Crystal & Symmetry & Case & Method & Result \\
\hline
Ca2ZrO4 & Pbam & (110) surface, ending in Ca over O & r²SCAN & occupied surface-state level above the bulk VBM 0.14 eV; energy of the lowest unoccupied surface state below the CBM 1.44 eV; scalar surface stress ½ Tr f (positive if tensile) -0.5 N/m \\
(10-1) Ga(SO4)F surface & C2/c, No. 15 & top layer O, then GaSO2F & r²SCAN & occupied surface-state level above the bulk VBM 0.49 eV; energy of the lowest unoccupied surface state below the CBM 0.18 eV; scalar surface stress ½ Tr f (positive if tensile) 0.9 N/m \\
(10-10) 2H-AgAlO2 surface & - & top layer AgO2, then 2 Al & r²SCAN & occupied surface-state level above the bulk VBM 0.44 eV; scalar surface stress ½ Tr f (positive if tensile) 2.0 N/m \\
(010) Ba3SrRu2O9 surface & C2/c, No. 15 & top layer 2 Ba (out of Ba2Ru2), then 2 O, 2 O, 2 Ru (out of Ba2Ru2) and 4 O & r²SCAN & occupied surface-state level above the bulk VBM 0.12 eV; scalar surface stress ½ Tr f (positive if tensile) 1.0 N/m \\